Calculated properties

1. ordered Sn₀.₂₅Ge₀.₇₅O₂ [P2/m], chlorine-on-oxygen substitution (site 3 of 4), site fraction 1/32: DFT-PBEsol substitution energy 4.10 eV
2. YMnCo₄ [F-43m], iron-on-manganese substitution, site fraction 1/4: rev-vdW-DF2 (remark: doubtful: it includes the strain energy of another functional's geometry) substitution energy 0.15 eV
3. ordered W₀.₂₅Mo₀.₇₅P₁.₅As₀.₅ [Cm], oxygen-on-phosphorus substitution (site 2 of 6), site fraction 1/18: r2SCAN+D3(BJ) substitution energy 0.51 eV
4. ScRhAu₂ [P4/mmm], magnesium-on-scandium substitution, site fraction 1/8: PET-OMAD-S (machine-learned potential) substitution energy 1.16 eV
5. HfZr2TiO8 [C2/m], N substituting for O (next to 1 Hf and 2 Zr), 1 in 24: DFT-r2SCAN substitution energy 5.58 eV
6. Hf3Si2 [P4/mbm], Be substituting for Si, 1 in 12: DFT-HSE06 (remark: doubtful: it includes the strain energy of another functional's geometry) substitution energy 1.86 eV
7. CdSnZnO₃ [P2₁/m], copper-on-zinc substitution, site fraction 1/4: DFT (LDA) (remark: doubtful: it includes the strain energy of another functional's geometry) substitution energy 1.93 eV
8. RbTlI₂ [R3m], lead-on-thallium substitution, site fraction 1/7: DFT-PBEsol substitution energy 1.61 eV
9. CrB-type SrGe [Cmcm], Ba substituting for Sr, 1 in 16: DFT (LDA) (remark: doubtful: it includes the strain energy of another functional's geometry) substitution energy 0.14 eV
10. La₄HfAs₅ [I4], tin-on-arsenic substitution (next to 2 Hf and 4 La), site fraction 1/15: DFT-PBEsol substitution energy 1.81 eV
11. InNbO₄ [P2/c], bismuth-on-niobium substitution, site fraction 1/4: DFT-r2SCAN substitution energy 7.32 eV
12. 1T-HfTe2 [P-3m1], Pt substituting for Hf, 1 in 9: DFT-r2SCAN (remark: doubtful: it includes the strain energy of another functional's geometry) substitution energy 2.51 eV